First-principles data

Crystal & Space group & Theory & Vibrational free energy at 50 K [meV per atom] & Vibrational free energy at 100 K [meV per atom] & Vibrational free energy at 200 K [meV per atom] & Vibrational free energy at 298 K [meV per atom] & Vibrational free energy at 600 K [meV per atom] & Vibrational free energy at 1000 K [meV per atom] \\
\hline
SrCaZnBi2 & Cmc21 & r²SCAN+rVV10 & 18 & 11 & -19 & -60 & -231 & -518 \\
RbSr4(BO3)3 & Ama2 & r2SCAN & 80 & 78 & 67 & 49 & -41 & -212 \\
rhombohedral ScTlSe$_{2}$ & R-3m, rhombohedral & r²SCAN+rVV10 & 22 & 15 & -13 & -52 & -214 & -490 \\
Ca3As4 & Fdd2 & r²SCAN+rVV10 & 28 & 24 & 3 & -28 & -168 & -414 \\